1. clean molybdenum (110) surface, reaction PhCOOH → C7H5O2* + H* (by O-H scission; PhCOOH = benzoic acid), A = 1.12 nm², P = 10 Pa: transition-state theory on r2SCAN+rVV10 (remark: this method missed its lab check on sticking probabilities) log10 of the net rate per site in s⁻¹ at 150 °C, for this reaction in the absence of competing ones 4.4, log10 of the net rate per site in s⁻¹ at 250 °C, for this reaction in the absence of competing ones 4.3, log10 of the net rate per site in s⁻¹ at 350 °C, for this reaction in the absence of competing ones 4.3, log10 of the net rate per site in s⁻¹ at 450 °C, for this reaction in the absence of competing ones 4.2
2. beta-Si₃N₄, substitutional C on the Si site (CSi), charge +1, spin 1/2, about Cs symmetry, nucleus: C with 3 N at 1.37 to 1.40 Å, part of the defect, 2.51 Å from the atom with the most spin: PBEsol on HSE06 geometries isotropic HFCC for ¹³C 0.14 MHz, axial component b of the carbon-13 hyperfine tensor (A∥ = a + 2b) 0.62 MHz, local spin population from Voronoi analysis -0.002 electrons
3. zinc blende GaN with Ca on 16.7% of the cation sites and Zr on 16.7% of the cation sites, stress-free, one quasi-random Ga32Ca8Zr8N48 cell: HSE06 on r2SCAN+rVV10 geometries (remark: this method missed its lab check) calculated electronic band gap (counting any defect levels) 2.66 eV
4. Ti(NH)F3 adsorbed on N/Ti-terminated TiN(100): optB88-vdW//rev-vdW-DF2 (remark: the same calculation in rev-vdW-DF2 missed its lab check) E_form using solid Ti and HF, NH₃ and H₂ gases as references -7.83 eV
5. polar Pca2₁ ZrO₂ containing La on 6.25% of cation sites together with compensating O-site vacancies on 1.56% of O sites, (111) layer biaxially strained by -3%, one Zr₃₀La₂O₆₃ quasirandom cell, no configurational averaging: r2SCAN+rVV10 (remark: not checked against measurements) mean static dielectric constant at fixed strain 29.3, κ along the surface normal of the film (static, fixed strain) 30.7, average ion-clamped dielectric constant ε_∞ 5.00, κ along the long axis a (static, fixed strain) 21.7, ε_22^S (static) 26.5, ε_cc(0) at fixed strain, c being the polar axis 39.8
6. wurtzite AlN (space group #186), Fe interstitial defect (Feᵢ): r2SCAN meta-GGA (remark: a lower state may be missing) number of unpaired spins in charge state +3 1, number of unpaired spins in charge state +2 0.0, number of unpaired spins in charge state +1 3, number of unpaired spins in charge state 0 2, number of unpaired spins in charge state -1 1, Fe site-projected magnetic moment inside the PAW augmentation sphere, defect charge +3 0.97 μB
7. intermediate of the gas-phase ligand exchange Ti(N(CH3)2)4 + AlH(CH3)2 → TiH(N(CH3)2)3 + Al(N(CH3)2)(CH3)2, in the singlet state, with the new bonds and those yet to be cleaved: ωB97M-V//ωB97X-D3(BJ) (remark: not checked against measurements) ΔH(298 K) relative to separated reactants -129.1 kJ/mol
8. CH₃NHC adsorbed on RhSi(011) (MnP type, b < a < c setting) with Si termination: rev-vdW-DF2 nearest surface Si distance from adsorbate C 1.85 angstrom, nearest surface Rh distance from adsorbate C 2.02 angstrom, r_max(C–N), adsorbate-internal bonds 1.46 angstrom, length of the N–H bond in the adsorbed state 1.02 angstrom, length of the C–H bond in the adsorbed state 1.10 angstrom
9. polar Pca2₁ ZrO₂ containing Ca on 3.12% of cation sites together with compensating O-site vacancies on 1.56% of O sites, (001) thin film, in-plane biaxial strain +1%, one Zr₃₁CaO₆₃ quasirandom supercell, homogeneous ferroelectric switching along the Pbcm path in which O²⁻ penetrates the cation planes: DFT-LDA (remark: not checked against measurements) polarization switching barrier 132.4 meV per formula unit, energy of the switched state referenced to the as-built state, dopants staying on the same sites -0.1 meV per formula unit, spontaneous polarization P_s (half the switched charge along c) 65.5 μC/cm²
10. RuH(PF₃)₃* → RuH(PF₃)₂* + PF₃* on Al-terminated RuAl(100): rev-vdW-DF2 (remark: this method missed its lab check; only an estimate, as no saddle converged) forward activation barrier from the adsorbed reactant 0.65 eV
11. *CCHC → *CCC + *H on Al₃Ti(110) (Al-terminated): rev-vdW-DF2 (remark: not checked against measurements) ΔE_rxn (species adsorbed separately) -0.05 eV
12. gas-phase EI fragmentation TaO₂F + e⁻ → [TaO₂]⁺ + F + 2e⁻: PBE0-D3(BJ)//ωB97X-D3(BJ) (remark: not checked against measurements) thermochemical threshold at 0 K 14.54 eV
13. amorphous indium-zinc oxide (1:3 In:Zn), Zn atom (bonded to 4 O; 3.86 Å from the defect) at interstitial H (charge -1; as a hydroxyl; nearest metals Zn at 2.4 Å, Zn at 2.5 Å, Zn at 2.6 Å, Zn at 2.6 Å and Zn at 2.7 Å): r2SCAN meta-GGA (remark: not checked against measurements; a learned potential made the glass; it may ionize in a larger cell; metals trap two of the electrons, and in HSE06 such forms are almost never as stable as charge +1; without the cell's charged background, about 0.2 eV higher per unit of positive charge; with the core hole its sign may differ) ΔE_B(Zn 1s, initial state) with respect to the pristine-film Zn average 0.20 eV, initial-state ΔBE(Zn 1s) vs. the same atom without the defect -0.04 eV
14. free-standing (011) slab of polar orthorhombic (Pca21) ZrO₂ with 8 cation layers, polarization along c, NH substituted for O on both surfaces, 3 per surface per 38 Å² cell: r2SCAN+rVV10 (remark: not checked against measurements; includes the effect of the field from its faces' net charge; it may have no barrier to the lower form; only metastable) slab excess energy over the bulk crystal and isolated NH₃ and H₂O at 0 K, divided by the combined area of both faces 3.179 J m⁻², E_form referenced to monoclinic P21/c bulk and free molecular NH₃ and H₂O at 0 K 973.1 meV per cation, energy relative to the most stable structure found for this film 5 meV per cation
15. cleavage of the Si–O bond by aqueous HF₂⁻ in the Si(OSiH₃)F₂-OSiH₃ cluster model of SiO₂, 1 M etchant, 3 more waters treated explicitly, associative channel: r2SCAN-D4/SMD//B3LYP-D4 (remark: this method missed its lab check) activation free energy at 25 °C (largest rise from the reactants or any earlier minimum) 23.2 kJ/mol, base-10 logarithm of the per-bond Eyring rate in s⁻¹ at 25 °C and an etchant concentration of 1 mol L⁻¹ 8.7
16. the aqueous equilibrium [Sc(H2O)7]³⁺ + NH2OH ⇌ [Sc(NH2OH)(H2O)6]³⁺ + H2O, ligand, in any protonation state: hydroxylamine: ωB97M-V/SMD//B3LYP-D4 with 12 explicit outer waters plus a DLPNO-CCSD(T) correction found without them (remark: the same calculation in ωB97M-V/SMD missed its lab check; the method's mean absolute error on like measurements is 2.3 log units; a structure keeps a stray imaginary mode) log10 K_assoc at T = 25 °C 5.3